First-principles data

Task: estimate the PBEsol result for MgCd3Hf4Bi4 (Amm2).
Answer: volume 24 Å³ per atom

Q: What does PBEsol give for NbRu₃O₈ (#12) (+1% biaxial strain parallel to (001))?
A: The volume is 11 Å³ per atom.

Task: estimate the r²SCAN-L result for Ti6Ge2Ta (P-62m).
Answer: volume 17 Å³ per atom

Q: What does MACE-MPA-0+D3(BJ) (machine-learned potential) give for CaSnBi₂O₈ (#35)?
A: The volume is 14 Å³ per atom.

Q: What does MACE-MPA-0+D3(BJ) (machine-learned potential) give for ZnAl₂HfN₄ (#6)?
A: The volume is 12 Å³ per atom.

Q: What does PET-OMat-S (machine-learned potential) give for Sc₄Pt₂PdNi (#166)?
A: The volume is 18 Å³ per atom.

Q: What does PBEsol give for CoSiPt₄ (#65)?
A: The volume is 14 Å³ per atom.

Task: estimate the GFN1-xTB (tight binding) result for Al3PAs2 (P-3m1).
Answer: volume 17 Å³ per atom